formula; space group; functional; result
GaSBr; Amm2; TPSS; hole eff. mass (directional harmonic avg.) 0.859 m0
HfZrS3Se; Pm; SevenNet-0+D3(BJ) (machine-learned potential); volume 22.2 A^3/atom